{"formula": "TlCeSn2Br8", "sg": "P2/m, no. 10", "xc": "r²SCAN+U", "electron effective mass [electron masses]": 17.00}
{"formula": "Tl2Fe(CO3)2", "sg": "C2/m, no. 12", "xc": "HSE", "calculated band gap [eV]": 2.97}